{"compound": "surface reaction HCl(ads) → Cl(ads) + H(ads) on tetragonal WSi2(112) (Si-terminated, N precoverage 7.2 nm⁻²)", "system": "lateral cell area: 1.24 nm²", "method": "rev-vdW-DF2", "remark": "the saddle has no imaginary mode on a rigid slab; the surface itself rearranges", "d_TS(Cl-H), breaking bond [Å]": 1.38, "net Bader charge of the adsorbate at the transition state [e]": -0.12, "zero-point energy contribution to the forward activation barrier [eV]": -0.05}